Computed values

At the ωB97M-V/SMD//B3LYP-D4 level, the first transition state in the aqueous cleavage of the Si-O bond of Si(C6H5)(OH)2-OSiH3 (a cluster model of a low-k film or a silane's monolayer) by acid hydrolysis with H3O⁺ (3 further explicit waters, etchant at 1 mol/L, associative path; at this point: Si-O forms and H transfer) shows a Si-O Wiberg bond order (bond to the leaving group) of 0.47, an intrinsic atomic orbital charge on the central Si of 1.78 e, an intrinsic atomic orbital charge on the leaving O of -0.90 e and a Si-O Wiberg bond order (forming bond) of 0.32. According to ωB97M-V/SMD//B3LYP-D4, intermediate 2 of the F⁻-induced Si-O bond cleavage of Si(OH)F₂-OSiH₃, a cluster model of SiO₂, in water (4 further explicit waters, etchant at 1 mol/L, associative path; at this point: adduct) has a Si-O Wiberg bond order (bond to the leaving group) of 0.55, an intrinsic atomic orbital charge on the central Si of 1.94 e and an intrinsic atomic orbital charge on the leaving O of -1.01 e.